Computed values

- B13C2 (space group R-3m), Ga-on-B substitution (next to 5 B and 1 C), 1 out of 52: r2SCAN meta-GGA lattice constant a 5.705 Å, length of lattice vector c 12.17 Å, avg. dopant–NN distance (6 neighbors) 2.073 Å, per-atom volume change ΔV/V0 2.211 %
- Ga2Sc4CN (space group P-3m1), neutral N on the Sc site (next to 3 C), 32 atoms/cell: HSE06 hybrid DFT DOS near EF (about ±0.4 eV) 0.335 states/eV per atom